Simulation summary

Task: estimate the r²SCAN result for orthorhombic ordered SrMg0.5Zn1.5 (Imm2).
Answer: absorptive part of the interband relative permittivity at 0.5 eV 80, absorptive part of the interband relative permittivity at 0.75 eV 42, absorptive part of the interband relative permittivity at 1 eV 25, absorptive part of the interband relative permittivity at 1.25 eV 16, absorptive part of the interband relative permittivity at 1.5 eV 9.1 and absorptive part of the interband relative permittivity at 2 eV 7.1

Q: What does r²SCAN give for tetragonal cesium silver hydride (CsAgH2) (I-42d)?
A: The r2SCAN band gap without spin-orbit coupling is 2.68 eV.

Task: estimate the r²SCAN result for monoclinic Ta2V4C3As3 (C2/c).
Answer: electronic density of states N(EF) with SO coupling 0.46 per eV per atom

Task: estimate the r²SCAN result for the 237Np Mössbauer resonance in triclinic uranium neptunium oxide (U2Np3O10) (P-1).
Answer: ⟨δ⟩ relative to NpAl2 -1 mm/s

Q: What does r²SCAN give for MgNiSi2 (P21/m)?
A: The volume per atom is 14.7 Å^3/atom.

Task: estimate the r2SCAN+rVV10 result for triclinic MgS2O6·6H2O (P-1).
Answer: valence-band separation Ev1 − Ev2 0.08 eV

Q: What does r²SCAN give for CaLa2YRh (P4/mmm)?
A: The interstitial electron count per f.u. is 0.09.

Task: estimate the r²SCAN result for tetragonal Ni-Cu-Sn compound Ni9CuSn2 (P4/mmm).
Answer: saturation magnetization 0.23 T and spin polarization P at the Fermi energy -69 %

Task: estimate the r²SCAN result for tetragonal V-Au compound VAu8 (I4/mmm).
Answer: average Bader charge of V 1.28 e and average Bader charge of Au -0.16 e

Task: estimate the r2SCAN+rVV10 result for monoclinic potassium cerium vanadium sulfide (KCeVS4) (P2_1/m).
Answer: absolute value of eQV_zz/h at the vanadium nucleus 3.78 MHz and highest pure quadrupole resonance frequency of vanadium 0.768 MHz

Task: estimate the r²SCAN result for tetragonal RbNi(CN)2Cl (I4/mmm).
Answer: band gap pressure coefficient -120 meV/GPa, calculated dE_g/d ln V 3.27 eV, calculated hydrostatic deformation potential of the lowest direct gap (dE/d ln V) 2.57 eV, relative change in magnetic moment per unit volumetric strain, (dM/M)/(dV/V) 0.04 and bulk modulus B 27.3 GPa

Q: What does r2SCAN+rVV10 give for monoclinic calcium nickel antimonide (Ca3NiSb3) (C2/m)?
A: The nickel 3d occupation number per atom is 9.0, the band center ε_3d − EF of occupied Ni states is -1.66 eV, the antimony 5s occupation number per atom is 1.8, the band center ε_5s − EF of occupied Sb states is -9.46 eV, the antimony 5p occupation number per atom is 4.3 and the band center ε_5p − EF of occupied Sb states is -2.67 eV.